Simulation summary

Compound, Space group, Functional, Shortest Zn–neighbor distance in the first coordination shell [Å], Longest Zn–neighbour distance in the first coordination sphere [Å]
MgZn₄O₅, #8, DFT (PBE), 2.000, 2.011